{"formula": "ordered Ba₀.₇₅Sr₀.₂₅C₂", "sg": "C2", "case": "+3.6% shear strain between [100] and [010]", "xc": "HSE06", "lowest Γ-point phonon frequency excluding acoustic modes (imaginary reported as negative) [cm⁻¹]": 44.34}
{"formula": "NiCuAg₈", "sg": "Cmmm", "case": "-1.5% biaxial strain in the (001) plane", "xc": "r2SCAN", "lowest Γ-point phonon frequency excluding acoustic modes (imaginary reported as negative) [cm⁻¹]": 67.71}
{"formula": "PbAuSc", "sg": "F-43m", "xc": "PET-MAD-S 1.6 (machine-learned potential)", "lowest Γ-point phonon frequency excluding acoustic modes (imaginary reported as negative) [cm⁻¹]": 129.0}
{"formula": "Hg₃MgS₂Te₂", "sg": "R3m", "case": "+2% biaxial strain in the (0001) plane, other dimensions held", "xc": "MACE-MPA-0 (machine-learned potential)", "lowest Γ-point phonon frequency excluding acoustic modes (imaginary reported as negative) [cm⁻¹]": 21.07}
{"formula": "Cd₆S₅Te", "sg": "P3m1", "xc": "Stillinger-Weber (force field)", "lowest Γ-point phonon frequency excluding acoustic modes (imaginary reported as negative) [cm⁻¹]": 37.90}
{"formula": "Ba₂KSbO", "sg": "P4/mmm", "xc": "r2SCAN", "lowest Γ-point phonon frequency excluding acoustic modes (imaginary reported as negative) [cm⁻¹]": 37.37, "lattice thermal conductivity at 300 K, averaged over x, y and z [W m-1 K-1]": 1.229, "lattice thermal conductivity κ⊥ (normal to c) at 300 K [W m-1 K-1]": 1.261, "c-axis lattice thermal conductivity at 300 K [W m-1 K-1]": 1.164, "mean phonon thermal conductivity κph at 300 K, excluding phonon-isotope scattering [W m-1 K-1]": 1.232}
{"formula": "AlPtTi", "sg": "P6₃/mmc", "case": "+1.2% uniaxial strain along [11-20]", "xc": "r2SCAN", "lowest Γ-point phonon frequency excluding acoustic modes (imaginary reported as negative) [cm⁻¹]": 87.48}
{"formula": "ScAgCd2", "sg": "Fm-3m", "case": "on the lattice of ScAgZn2", "xc": "HSE06", "lowest Γ-point phonon frequency excluding acoustic modes (imaginary reported as negative) [cm⁻¹]": 153.3}